First-principles data

revTPSS gives Mg2ZnO3 in No. 187 (-1% (0001) biaxial strain) a calculated smallest direct gap of 2.402 eV. evGW@r²SCAN gives SnGeO4 in No. 119 (-2.4% (001) biaxial strain) a calculated smallest direct gap of 4.859 eV.